Ba2CaCr2F14 (P2/c) by r²SCAN+U -> volume per atom 15 Å^3/atom
Ge4 Ir3 La2 Ti1 (P-4m2) by DFT-r2SCAN -> volume per atom 19 Å^3/atom
C12H17ClN2OS (P-1) by r²SCAN+rVV10 -> effective electron mass at 15° to the a* axis 11 m_e, electron mass 10° off the [01−1] direction 18 m_e
YSbO4 (I41/a) by DFT-r2SCAN -> theoretical density 6.04 g cm⁻³